First-principles data

## ordered MgS$_{0.5}$Te$_{0.5}$ (#160), (11$\bar{2}$0)-oriented surface, slab thickness = 6.4 Å
r2SCAN results
E$_{surf}$: 0.4 J/m^2

## VFePt2 (Pmmn), (100) surface, 4.3 Å film
r2SCAN results
remark: doubtful: it includes the strain energy of another functional's geometry
E$_{surf}$: 1.9 J/m^2

## Pd2Ag5 (C2/c), (001) surface, 7.3 Å film
PET-OMat-S (machine-learned potential) results
E$_{surf}$: 1.1 J/m^2

## Pu$_2$Rh$_2$In (#127), (1 0 0)-oriented surface, slab thickness = 11.1 Å
r2SCAN results
E$_{surf}$: 1.2 J/m^2